Computed values

r2SCAN+rVV10 gives a free-standing (001) film of 6 cation layers cut from monoclinic (P21/c) Hf0.5Zr0.5O2 (Hf and Zr in alternate planes, with 1 × (O added as a peroxide) on each face per 27 Å² cell) (remark: not checked against measurements) a mean bond length of peroxide O bound to 2 cations (at the face with the higher vacuum level) of 2.20 Å and a mean Bader charge of peroxide O bound to 2 cations (at the face with the higher vacuum level) of -0.70 e.